{"compound": "Pd2P", "space_group": "#157", "system": "neutral missing palladium atom (V_Pd) (4-fold site), P-rich limit, 27-atom supercell", "method": "HSE06", "remark": "doubtful: it includes the strain energy of another functional's geometry", "defect formation energy [eV]": 0.2}